{"compound": "MgNi6Sn", "space_group": "P-6m2", "method": "DFT (r2SCAN)", "density of states at the Fermi level with spin-orbit coupling [per eV per atom]": 0.71}
{"compound": "K2MnI2Br4", "space_group": "C2/m", "method": "r²SCAN+U+rVV10", "density of states at the Fermi level with spin-orbit coupling [per eV per atom]": 0.11}
{"compound": "K2AcRhO5", "space_group": "Immm", "method": "DFT (r2SCAN)", "density of states at the Fermi level with spin-orbit coupling [per eV per atom]": 0.14}
{"compound": "CaMgSn", "space_group": "P4/nmm", "method": "DFT (r2SCAN)", "density of states at the Fermi level with spin-orbit coupling [per eV per atom]": 0.03}